Calculated properties

r2SCAN+rVV10 run on PtHgSe (F-43m, #216) finished: ΔEf = 0.11 eV atom⁻¹
derived from AMSET without the carriers' screening of phonons (r2SCAN's bands fitted to HSE06's, with spin-orbit coupling), and from the phonons' Boltzmann equation (r2SCAN+rVV10) run on ordered Hg0.125Cd0.875Te (F-43m, #216) finished: ZT_max (p-type, T = 600 K, κph scaled from 300 K) = 0.59
HSE06 hybrid DFT run on MgCrVF6 (Pmn21) finished: theoretical lowest direct bandgap = 3.42 eV
r2SCAN+U run on V2Y5O12 (P-1, #2) finished: cell volume per atom = 12.7 Å³/atom